First-principles data

PET-OMat-S (machine-learned potential) gives Al2InGa3N6 (space group No. 157) a shear modulus (Hill average) of 103.3 GPa, a Young's modulus (Hill average) of 256.6 GPa, an elastic constant C11 of 316.3 GPa, an elastic constant C12 of 107.2 GPa, an elastic constant C13 of 78.43 GPa and an elastic constant C33 of 333.2 GPa.

PBE gives ordered Sc0.75Ga0.25N (space group No. 123) (same cell size and shape as Sc3InN4) a shear modulus (Hill average) of 113.0 GPa, a Young's modulus (Hill average) of 269.4 GPa, an elastic constant C11 of 336.4 GPa, an elastic constant C12 of 15.66 GPa and an elastic constant C13 of 97.25 GPa.

PET-OMat-S (machine-learned potential) gives Na6Cr2O8BrCl (space group No. 99) a shear modulus (Hill average) of 17.57 GPa, a Young's modulus (Hill average) of 44.41 GPa, an elastic constant C11 of 60.35 GPa, an elastic constant C12 of 18.70 GPa, an elastic constant C13 of 16.03 GPa and an elastic constant C33 of 59.80 GPa.

PBEsol gives Cd2AsCl (space group R3m) (remark: doubtful) a shear modulus (Hill average) of 9.97 GPa, a Young's modulus (Hill average) of 27.20 GPa, an elastic constant C11 of 71.54 GPa, an elastic constant C12 of 43.02 GPa, an elastic constant C13 of 16.95 GPa and an elastic constant C33 of 35.53 GPa.

PET-OMat-S (machine-learned potential) gives B2AlAsSb2 (space group No. 156) a shear modulus (Hill average) of 60.34 GPa, a Young's modulus (Hill average) of 145.6 GPa, an elastic constant C11 of 165.8 GPa, an elastic constant C12 of 43.56 GPa, an elastic constant C13 of 30.63 GPa and an elastic constant C33 of 203.9 GPa.

PET-OMAD-S (machine-learned potential) predicts that In3P2As (space group No. 119) has a shear modulus (Hill average) of 29.12 GPa, a Young's modulus (Hill average) of 75.44 GPa, an elastic constant C11 of 107.6 GPa, an elastic constant C12 of 28.43 GPa, an elastic constant C13 of 48.88 GPa and an elastic constant C33 of 85.25 GPa.

SevenNet-0 (machine-learned potential) predicts that KLaRuO4 (space group No. 107) (remark: doubtful: the cell is unstable against strain in DFT) has a shear modulus (Hill average) of 35.06 GPa, a Young's modulus (Hill average) of 94.54 GPa, an elastic constant C11 of 142.2 GPa, an elastic constant C12 of 60.81 GPa, an elastic constant C13 of 83.41 GPa and an elastic constant C33 of 234.5 GPa.

SevenNet-l3i5 (machine-learned potential) gives BiRuFe2O6 (space group R3) a shear modulus (Hill average) of 39.61 GPa, a Young's modulus (Hill average) of 108.4 GPa, an elastic constant C11 of 208.1 GPa, an elastic constant C12 of 125.9 GPa, an elastic constant C13 of 105.5 GPa and an elastic constant C33 of 163.7 GPa.

PET-OMAD-S (machine-learned potential) predicts that In4BAsSb4 (space group R3m) has a shear modulus (Hill average) of 20.81 GPa, a Young's modulus (Hill average) of 54.67 GPa, an elastic constant C11 of 74.46 GPa, an elastic constant C12 of 32.54 GPa, an elastic constant C13 of 32.78 GPa and an elastic constant C33 of 97.34 GPa.

SevenNet-l3i5 (machine-learned potential) gives ZrNbO4 (space group No. 11) a shear modulus (Hill average) of 40.50 GPa, a Young's modulus (Hill average) of 113.0 GPa, a Poisson's ratio (Hill average) of 0.395, a longitudinal speed of sound in a polycrystal of 6.222 km/s, a transverse speed of sound in a polycrystal of 2.596 km/s and an elastic Debye temperature of 388.2 K.

r2SCAN predicts that InGaAlN3 (space group Cm) has a shear modulus (Hill average) of 94.65 GPa, a Young's modulus (Hill average) of 241.5 GPa, a Poisson's ratio (Hill average) of 0.276, a Vickers hardness (empirical estimate) of 14.29 GPa and a longitudinal speed of sound in a polycrystal of 7.313 km/s.

SevenNet-0 (machine-learned potential) gives Mg2Cu3O5 (space group No. 119) a shear modulus (Hill average) of 19.51 GPa, a Young's modulus (Hill average) of 55.11 GPa, an elastic constant C11 of 171.0 GPa, an elastic constant C12 of 90.17 GPa, an elastic constant C13 of 104.7 GPa and an elastic constant C33 of 97.65 GPa.

r2SCAN+rVV10 gives ordered K0.5Rb0.5Au (space group No. 225) a shear modulus (Hill average) of 9.93 GPa, a Young's modulus (Hill average) of 25.48 GPa, an elastic constant C11 of 28.69 GPa, an elastic constant C12 of 15.03 GPa, an elastic constant C44 of 12.76 GPa and a Poisson's ratio (Hill average) of 0.283.

MACE-MPA-0 (machine-learned potential) predicts that MgZnPb2Sb4 (space group No. 82) has a shear modulus (Hill average) of 8.90 GPa, a Young's modulus (Hill average) of 24.89 GPa, an elastic constant C11 of 46.72 GPa, an elastic constant C12 of 35.30 GPa, an elastic constant C13 of 37.77 GPa and an elastic constant C33 of 51.77 GPa.

PET-OMat-S (machine-learned potential) gives Li4Cr3NiO8 (space group R-3m) (remark: not the ground state) a shear modulus (Hill average) of 57.58 GPa, a Young's modulus (Hill average) of 149.3 GPa, an elastic constant C11 of 273.8 GPa, an elastic constant C12 of 87.70 GPa, an elastic constant C13 of 55.50 GPa and an elastic constant C33 of 182.7 GPa.

PBE gives wurtzite MgTe a shear modulus (Hill average) of 12.07 GPa, a Young's modulus (Hill average) of 32.37 GPa, an elastic constant C11 of 51.30 GPa, an elastic constant C12 of 27.68 GPa and an elastic constant C13 of 23.13 GPa.